At the transition-state theory on rev-vdW-DF2//r2SCAN+rVV10 level, the reaction O-H* + MoOF4 → O-MoOF3* + HF at a full inhibitor layer of acetic acid (bound by AcOH + OH* → C2H3O2* + H2O; 3.4 per nm²), less one molecule per cell, on amorphous SiO2 with 4.1 OH per nm² (1.45 nm² cell, gas at 10 Pa) (remark: not checked against measurements; one patch of a glass that a learned potential made; the slab has a lower form; with estimated vibrations) shows a log10(k/s⁻¹) from the adsorbed state at 400 °C of 5.7.
According to r2SCAN+rVV10, a 5-layer stack of MoS2 in AbA BcB CbC BcB CbC stacking (sites lettered from the bottom, anions in capitals) (remark: not checked against measurements) has a per-interface interlayer cohesive energy of 22.30 meV/Å^2, an electrostatic potential difference (vacuum above minus vacuum below) of -56.1 mV and a 2D polarization P_z (+z upward, normal to the layers) of -0.497 pC/m.
At the PBEsol on r2SCAN geometries level, dissolved W in RuTi (Pm-3m) (rich limits set by the pure elements or spontaneous vacancies, ignoring other compounds) (remark: the same calculation in r2SCAN missed its lab check) shows an activation energy for Ti-vacancy-mediated diffusion at equilibrium under Ru-rich conditions, referenced to the most stable site of 5.70 eV and an activation energy for Ti-vacancy-mediated diffusion at equilibrium under Ti-rich conditions, referenced to the most stable site of 9.18 eV.
At the r2SCAN+rVV10 level, the etch step HCl(g) → Cl (on 3 W) + H (on 1 O) (HCl splitting its H-Cl bond, starting over W and O) on W(110), with half a layer of O in threefold hollows (2×1) (A = 1.13 nm² per surface cell) (remark: not checked against measurements) shows an E_ads before reaction (negative = bound) of -0.35 eV and a reaction energy referenced to the separated reactants of -1.26 eV.
According to detailed balance with unit sticking on rev-vdW-DF2, CH4 adsorbed on Ru/Si-terminated CsCl-type RuSi(110) (remark: this method missed its lab check on binding energies) has a lg(k_des/s⁻¹) at T = 200 °C of 11.4, a lg(k_des/s⁻¹) at T = 300 °C of 11.5 and a lg(k_des/s⁻¹) at T = 400 °C of 11.5.
Experimentally, MoSi2 (I4/mmm) has a work function of 4.73 eV. At the optB88-vdW//rev-vdW-DF2 level, the (102) surface plane of MoSi2 (I4/mmm) (outer planes as cut: Mo/Si/Si/Mo at depths of 0.0/0.4/0.8/1.2 Å, axes: 3.2 × 3.2 × 7.9 Å) (remark: not checked against measurements) shows a vacuum work function of 4.28 eV.
According to scalar-relativistic r2SCAN, a neutral Be atom interacting with a neutral Zn atom in vacuum (lowest electronic state found, interaction energy divided by the bare nuclear Coulomb repulsion) (remark: not checked against measurements) has a ratio of the interatomic potential to the unscreened nuclear Coulomb repulsion at 0.1 Å of 0.493, a ratio of the interatomic potential to the unscreened nuclear Coulomb repulsion at 0.125 Å of 0.429, a ratio of the interatomic potential to the unscreened nuclear Coulomb repulsion at 0.15 Å of 0.374, a ratio of the interatomic potential to the unscreened nuclear Coulomb repulsion at 0.2 Å of 0.285, a ratio of the interatomic potential to the unscreened nuclear Coulomb repulsion at 0.25 Å of 0.218 and a ratio of the interatomic potential to the unscreened nuclear Coulomb repulsion at 0.3 Å of 0.171.
At the LAK with a full core hole on r2SCAN geometries level, an O atom (neighbours Zn at 1.99 Å (which has 4 O), In at 2.14 Å (6 O), In at 2.23 Å (6 O), In at 2.35 Å (6 O)) in amorphous In-Ga-Zn-O (In:Ga:Zn = 3:1:1) (pristine, quenched model 2, 1 eV broadening, energies calibrated against the measured ZnO peak) (remark: such values missed their lab check; a learned potential made the glass) shows an E_onset (O K-edge, σ = 0.25 Mb) of 531.74 eV, a center of gravity of the O K-edge absorption from 528 to 548 eV of 538.21 eV, a photon energy of the 1st of 3 absorption maxima at the oxygen K edge of 533.4 eV, an E_peak (O K-edge XAS, 2nd of 3 peaks) of 537.2 eV and an O K-edge XANES peak position (peak 3 of 3) of 539.8 eV.
At the LAK with a full core hole on r2SCAN geometries level, an O atom (of a hydroxyl; neighbours In at 2.13 Å (which has 6 O), In at 2.13 Å (5 O); H at 0.982 Å; 0.98 Å from the defect) at interstitial H (charge +1; as a hydroxyl; nearest metals Ga at 2.4 Å, In at 2.7 Å, In at 2.8 Å, Ga at 3.1 Å and Ga at 3.3 Å) in amorphous In-Ga mixed oxide with a molar In-to-Ga ratio of 1:1 (broadened by 1 eV, energy scale aligned to the experimental peak of ZnO) (remark: such values missed their lab check; a learned potential made the glass) shows an E_onset (O K-edge, σ = 0.25 Mb) of 533.29 eV, a center of gravity of the O K-edge absorption from 528 to 548 eV of 539.31 eV, a photon energy of the 1st of 3 absorption maxima at the oxygen K edge of 535.1 eV, an E_peak (O K-edge XAS, 2nd of 3 peaks) of 537.7 eV and an O K-edge XANES peak position (peak 3 of 3) of 539.4 eV.
At the r2SCAN meta-GGA level, Mo3S4 (R-3) shows a lattice parameter a (hexagonal setting) of 9.255 Å and a cell dimension c referred to hexagonal axes of 10.943 Å.
According to PBE0-D3(BJ), gaseous Mg(acac)2(PMe3) (acac: acetylacetonato) has a shortest centre–ligand Mg–O bond length of 1.972 Å, a maximum centre–ligand Mg–O bond distance of 2.011 Å, an interatomic distance between the central magnesium atom and the phosphorus atom of the ligand of 2.681 Å, an intrinsic atomic orbital partial charge on the central magnesium of 1.61 e and a net atomic charge of the central magnesium atom by Bader partitioning of 1.76 e.
According to r2SCAN meta-GGA, a Ga atom (bonded to 5 O; 3.72 Å from the defect) at interstitial H (charge -1; as H on metal; nearest metals Ga at 1.5 Å, Ga at 2.2 Å, Ga at 2.8 Å, Ga at 3.1 Å and Ga at 3.7 Å) in amorphous In-Ga mixed oxide with a molar In-to-Ga ratio of 1:2 (remark: not checked against measurements; a learned potential made the glass; usually not the lowest form at this charge; includes a lasting rearrangement of the glass; without the cell's charged background, about 0.2 eV higher per unit of positive charge; with the core hole its sign may differ) has an initial-state Ga 1s core-level binding energy shift relative to the Ga average in the defect-free film of -0.41 eV and an initial-state contribution to the Ga 1s binding energy shift, referenced to the same atom with no defect present of -0.02 eV.
At the LAK on r2SCAN geometries level, a Zn atom (bonded to 4 O; 3.45 Å from the defect) at an O vacancy holding one H (charge -1; as H on metal; the missing O was bonded to 3 Ga; nearest metals Ga at 1.4 Å, Ga at 1.6 Å, Ga at 2.2 Å, Ga at 3.4 Å and Zn at 3.4 Å) in amorphous Ga-Zn mixed oxide with a molar Ga-to-Zn ratio of 2:1 (remark: such values missed their lab check; a learned potential made the glass; metals trap two of the electrons, and in HSE06 such forms are almost never as stable as charge +1) shows a ⁶⁷Zn NQCC (C_Q) of -19.2 MHz.
At the PBEsol at r2SCAN's lattice level, the complex formed by Ga on the Si site and H in an interstitial position in 4H-SiC (4H polytype, charge 0, C1 symmetry, local vibrational mode: the highest of 3, mainly a stretch of C-H) (remark: rough, as the stretch pulls hard on its neighbours) shows a mode frequency (harmonic) of 2721 1/cm.
At the DFT-LDA level, t-phase Hf0.5Zr0.5O2 (P42/nmc) with 6.25% La (cation-site basis) and 1.56% compensating O vacancies (O-site basis) (epitaxially strained to the (111) plane of the polar phase at -3% biaxial strain, in its own lowest-energy orientation, single Hf15Zr15La2O63 SQS) (remark: not checked against measurements; the tetragonal cell is distorted, and is tetragonal only on average) shows a shortest cell edge in the pseudocubic setting of 5.092 Å, an intermediate pseudocubic lattice constant of 5.107 Å and a max(a_pc, b_pc, c_pc) of 5.234 Å.
According to r2SCAN meta-GGA, a substitutional Au atom in Ge-I (N↑ − N↓ equivalent to 1 μB at q = 0 and 0 μB at q = -1) (remark: the spin is unsure; depends on the cell's size; such values missed their lab check) has an emission linewidth at 0 K for electron capture by the 0 charge state of 0.05 eV and a luminescence band width at 0 K for capture of a hole by the defect with charge -1 of 0.04 eV.
At the r2SCAN meta-GGA level, P substituting for Al at the Σ5 (310)[001] symmetric tilt grain boundary in L1_2-Al3Sc (substitutional at an Al site 0.4 Å from the GB plane, one solute per 1.06 nm²) (remark: not checked against measurements) shows an E_seg relative to a substitutional site in bulk Al3Sc (negative if bound) of -1.08 eV.
According to r2SCAN+rVV10, a surface O atom (bonded to H and 2 Al; accepting an H bond from O, donating an H bond to F; 2.4 Å below the adsorbate-free surface's top heavy atom) beside reacted MoF6 (split into F5MoO (with O from the slab, with no bond to the surface) and F (on Al)) on amorphous Al2O3 surface at a coverage of 7.2 OH per nm² (surface coverage 0.90 nm⁻²) (remark: one small patch, and a learned potential made the glass; the surface is metastable, as it has a lower form; includes a rearrangement of the slab; other products may be lower) has a r(O-H) of 1.00 Å, a distance from O to its nearest bonded Al neighbour of 1.81 Å, a largest bonded O–Al distance of 1.84 Å, a H···F distance of the donated hydrogen bond of 1.56 Å and an acceptor···H separation in the H bond accepted from O–H of 1.87 Å.
According to r2SCAN+rVV10//rev-vdW-DF2, CO-covered Al/Ir-terminated IrAl(110) (lateral cell area: 1.02 nm²) (remark: not checked against measurements; a forced packing, past saturation) has an average E_ads at 12.7 adsorbates/nm², negative for exothermic adsorption of -1.35 eV, an average E_ads at 13.7 adsorbates/nm², negative for exothermic adsorption of -1.20 eV and an average E_ads at 15.6 adsorbates/nm², negative for exothermic adsorption of -0.96 eV.
According to r2SCAN on r2SCAN+rVV10 geometries, a surface Hf atom (bonded to 6 O, and to Cl of the adsorbate; 3.2 Å below the adsorbate-free surface's top heavy atom) beside reacted SiCl4 (split into Cl3Si (on O) and Cl (on Hf)) on amorphous HfO2 surface at a coverage of 6.7 OH per nm² (surface coverage 0.84 nm⁻²) (remark: one small patch, and a learned potential made the glass; other products may be lower) has an atoms-in-molecules (AIM) charge on Hf in the ground state of 2.62 e and a q_Bader(Hf) with the core hole (hole charge included) of 2.75 e.
At the rev-vdW-DF2 level, tricarbonyl(2,3-dimethylbutadiene)ruthenium adsorbed on Ru(0001), with a quarter layer of O in hcp hollows (2×2) (coverage 0.99 per nm², intact) (remark: not checked against measurements; at best metastable, as a reacted form is lower in r2SCAN+rVV10) shows an adsorption energy E_ads (negative = exothermic) of -3.20 eV.
At the rev-vdW-DF2 on r2SCAN+rVV10 geometries level, one Mg atom on a free-standing graphene membrane with a H-terminated nanopore made by removing one six-membered ring, with 6 rim atoms bearing one H each (remark: the same calculation in r2SCAN+rVV10 missed its lab check) shows an E_ads at the most favorable site, referenced to the isolated atom, positive for binding of 0.20 eV, an energy of the transition state for crossing the sheet, with the free atom as zero of 2.07 eV, an energy of the lowest-energy site referenced to the adatom on the pristine sheet of -0.04 eV and an energy at the top of the pass-through path measured from the adatom state on the pristine monolayer of 2.22 eV.
At the ωB97M-V//ωB97X-D3(BJ) level, gaseous Ni(acac) (name: (acetylacetonato)nickel) shows an E(cation, optimized) − E(cation, neutral geometry) of -0.13 eV and an energy change of the anion on relaxation from the neutral geometry of -0.17 eV.
According to LAK ΔSCF on r2SCAN geometries, a Ga atom (neighbours O at 1.83, 1.86 and 1.93 Å; H at 1.59 Å; nearest metal Ga at 3.12 Å; 1.59 Å from the defect) at an O vacancy holding one H (charge +1; as H on metal; the missing O was bonded to 2 In, 1 Ga and 1 Zn; nearest metals Ga at 1.8 Å, Zn at 2.2 Å, In at 2.6 Å, In at 2.8 Å and Ga at 3.3 Å) in non-crystalline InGaZnO4 formed by cooling at 270 kelvin per picosecond (remark: not checked against measurements; a learned potential made the glass; without the cell's charged background, about 0.2 eV higher per unit of positive charge) has an E_B(Ga 2p) − ⟨E_B(Ga 2p, defect-free film)⟩ of 0.17 eV.